First-principles data

r²SCAN+rVV10 predicts that the band of the bend of OH bonded to Si (mixed with the Si-O stretch of OH bonded to Si; motion of the slab's own bonds; the higher in wavenumber of 2 such; 3 modes per cell) at the reacting site before the step O-SiMe3* + Si2Cl6 → O-Si(SiCl3)Cl2* + SiMe3Cl (earlier: SiMe3(NMe2) binds at O-H and loses NMe2 as HNMe2; SiCl3 = trichlorosilyl) on hydroxylated α-cristobalite SiO$_2$(101) (single silanols, 4.9 OH/nm²) (lateral cell size 1.6 nm²) has a weight of the assigned motion in the band of 53 %.